Formula, Space group, experiment, Functional, Remark, Result
C15b Laves phase Ni4MgCa, -, -, r2SCAN, -, CIELAB lightness L* 83; a* (CIELAB colour) -2; CIE 1976 b* coordinate 10; colour coordinate C* (CIELAB) 10
WCoSrO6, C2, -, r²SCAN+U, -, principal component of the electric field gradient at the strontium site -4.07 ×10²¹ V/m²; asymmetry parameter of the electric field gradient at Sr 0.01; Sr quadrupolar coupling constant CQ (absolute value) 30.0 MHz; maximum strontium nuclear quadrupole resonance (NQR) frequency 5.01 MHz; principal component of the electric field gradient at the cobalt site -15.2 ×10²¹ V/m²; asymmetry parameter of the electric field gradient at Co 0.21
Ga2Ni2La, Fddd, -, r2SCAN, -, electronic DOS at the Fermi energy 0.70 per eV per atom
In3Zr2Sc, Cmmm, -, r2SCAN, -, magnetic moment per atom 0.17 μ_B/atom
cubic double perovskite strontium gallium tantalate, -, -, r2SCAN, -, nearest-neighbour Ga–O distance 1.97 Å; nearest-neighbour Ta–O distance 1.97 Å; nearest-neighbour Sr–O distance 2.79 Å
Ti2Ge, I4/mcm, -, r2SCAN, -, unscreened plasma energy of the conduction electrons 3.38 eV; lowest bare plasma energy over all polarisations 2.65 eV; energy of the lowest-lying plasmon 17.90 eV; solar absorptivity of the opaque material 45 %; T_vis of a 10 nm film 25 %; spectral extent of optical hyperbolicity 0.00 eV
Pt4Pd4W, I4/mmm, -, r2SCAN, -, R(450 nm) 70 %; R(550 nm) 69 %; R(633 nm) 70 %; R(650 nm) 70 %
KCu2NbS4, Ama2, -, r2SCAN, -, linear pressure coefficient of Eg -28.1 meV/GPa; calculated volume deformation potential of the band gap aV 0.64 eV; calculated rate of change of the minimum vertical gap with the natural logarithm of volume 0.32 eV; bulk modulus 22.8 GPa
Zr3RhPt2Zn3, P-62m, -, r2SCAN, -, unscreened plasma energy of the conduction electrons 3.30 eV; lowest bare plasma energy over all polarisations 2.98 eV; energy of the lowest-lying plasmon 13.97 eV; solar absorptivity of the opaque material 43 %; T_vis of a 10 nm film 21 %; spectral extent of optical hyperbolicity 0.00 eV
AlHg2SbCl4, Pbcn, -, r²SCAN+rVV10, -, calculated lowest direct bandgap including spin-orbit interaction 1.66 eV
PbAuEr, F-43m, -, HSE06, 4f levels left out, calculated band-gap energy 0.00 eV
Zn2HfSc, P4/mmm, -, r2SCAN, -, interband part of Im ε(ω) at a photon energy of 0.5 eV 8.3; interband part of Im ε(ω) at a photon energy of 0.75 eV 9.2; interband part of Im ε(ω) at a photon energy of 1 eV 18; interband part of Im ε(ω) at a photon energy of 1.25 eV 27; interband part of Im ε(ω) at a photon energy of 1.5 eV 24; interband part of Im ε(ω) at a photon energy of 2 eV 21
magnesium monoxide, P42/mnm, "MgO (Fm-3m): refractive index 1.74 (mean index); MgO (fcc, Fm-3m): refractive index 1.736 (at 589 nm)", r²SCAN shifted to the HSE06 gap, -, "n⊥c (λ = 589 nm) 1.64; n (E ∥ c, λ = 589 nm) 1.63"
Sr2Au9Zn3, C222, -, r2SCAN, -, principal component of the electric field gradient at the strontium site -0.34 ×10²¹ V/m²; asymmetry parameter of the electric field gradient at Sr 0.30; Sr quadrupolar coupling constant CQ (absolute value) 2.53 MHz; maximum strontium nuclear quadrupole resonance (NQR) frequency 0.419 MHz
ZrInTe2, P-3m1, -, r²SCAN+rVV10, -, interband part of Im ε(ω) at a photon energy of 3 eV 9.0; interband part of Im ε(ω) at a photon energy of 5 eV 9.8
NpTl2I4Br2, C2/m, -, r²SCAN+U, -, ΔE_hull 38 meV/atom; D_calc 5.81 g/cm3